The etch step (*O)2(*SiH)SiF + HF(g) → (*O)2SiF2 + *SiH2 (HF breaking the Si-Si dimer bond; O inserted in two of its back bonds) on Si(100)-(2×1), with one H on each dimer atom (1.18 nm² cell) was studied in ωB97M-V//r²SCAN+rVV10 with a CCSD(T) cluster correction (remark: not checked against measurements), where its adsorption energy of the reactant in the initial state, negative when bound equals -0.25 eV and its reaction energy referenced to the separated reactants equals -2.03 eV.